DFT results

| compound | symmetry | functional | computed band gap [eV] | observed |
|---|---|---|---|---|
| BaGa2SnSe6 | P1 | GW (G0W0 from r²SCAN) | 2.92 | BaGa2SnSe6 (trigonal, R3): band gap 1.95 eV |
| ZnGa2O4 | Pbam | DFT-HSE06 | 3.44 | - |
| alpha-CdCrO4 | - | DFT-HSE06 | 3.54 | - |
| Ca3AsN | P63/mmc | DFT-HSE06 | 1.19 | - |